Simulation summary

## TiSiTe in P4/nmm
rev-vdW-DF2 results
magnetic moment per atom: 0.0 μ_B/atom